First-principles data

ZrTa2C3(010) surface in #15, 9.6 Å slab
functional: PBEsol
work function φ: 3.45 eV

LaPd2Ga(11-20) surface in #166, 8.8 Å slab
functional: r2SCAN+SOC
work function φ: 3.77 eV

Ti6Bi2N(0001) surface in #164, 14.4 Å slab
functional: vdW-DF2
work function φ: 4.20 eV

Au4Al in P213, (001) surface, 10.4 Å film
functional: PBEsol
work function φ: 4.87 eV